amorphous InGaZnO4 (cooled at 3 K/ps), O atom (bonded to 2 In and 1 Ga; 3.35 Å from the defect) at an O vacancy holding one H (charge -1; as H on metal; the missing O was bonded to 2 Ga and 1 Zn; nearest metals Zn at 1.4 Å, Ga at 1.4 Å, Ga at 2.0 Å, Zn at 3.4 Å and Zn at 3.7 Å) / HSE06 on r²SCAN geometries (remark: such values missed their lab check; a learned potential made the glass; it may ionize in a larger cell; metals trap two of the electrons, and in HSE06 such forms are almost never as stable as charge +1) / ¹⁷O QCC (C_Q): 3.64 MHz
gas-phase dissociation SiMe3(NEt2) → SiMe2(NEt2) + CH3 / ωB97M-V//ωB97X-D3(BJ) (remark: not checked against measurements) / BDE(0 K): 3.95 eV